First-principles data

Compound & Case & Method & Remark & E$_{ad}$ (negative = bound) [eV] & Coverage-induced change in adsorption energy from the clean surface (positive if weaker) [eV] \\
\hline
Cl-precovered Ru(0001) (5.9 Cl per nm²) with adsorbed NO & 1.02 nm² cell & rev-vdW-DF2 & this method missed its lab check on clean surfaces & -2.65 & 0.22 \\